{"compound": "bare Mo(110) versus amorphous Si3N4 with surface densities of 4.3 nm⁻² NH2 and 4.3 nm⁻² NH", "system": "initial uptake of bis(cyclopentadienyl)dihydridomolybdenum after the inhibitor acetylacetone (enol) (100 Pa; a full layer wherever it stays), precursor partial pressure 10 Pa", "method": "transition-state theory on optB88-vdW//r2SCAN+rVV10 (no better than guessing on published processes)", "remark": "r2SCAN+rVV10 missed its lab check on sticking probabilities; first steps on ideal surfaces, not a film's selectivity; one patch of a glass that a learned potential made; the limits are for a further step that takes 1 s or no time; the slab has a lower form; this approach missed its lab check on selectivity; uptake on Mo(110) may be too high", "lower limit of log10 of the uptake-rate ratio Mo(110)/Si3N4 at 150 °C": 30.5, "lower limit of log10 of the uptake-rate ratio Mo(110)/Si3N4 at 250 °C": 24.7, "lower limit of log10 of the uptake-rate ratio Mo(110)/Si3N4 at 350 °C": 20.8, "maximum log10 ratio of uptake rates, Mo(110) over Si3N4, at 150 °C (upper bound)": 32.6, "maximum log10 ratio of uptake rates, Mo(110) over Si3N4, at 250 °C (upper bound)": 26.4, "maximum log10 ratio of uptake rates, Mo(110) over Si3N4, at 350 °C (upper bound)": 22.2}